DFT results

| Crystal | Case | Method | Remark | ¹¹⁵In NMR quadrupolar coupling parameter C_Q [MHz] |
|---|---|---|---|---|
| amorphous InGaZnO4 (cooled at 270 K/ps) | In atom (bonded to 5 O; 3.45 Å from the defect) at interstitial H (charge -1; as H on metal; nearest metals Zn at 1.6 Å, Ga at 2.4 Å, Ga at 2.6 Å, Zn at 3.3 Å and Zn at 3.4 Å) | HSE06 on r2SCAN geometries | such values missed their lab check, which had only other elements; a learned potential made the glass; usually not the lowest form at this charge; includes a lasting rearrangement of the glass | 358 |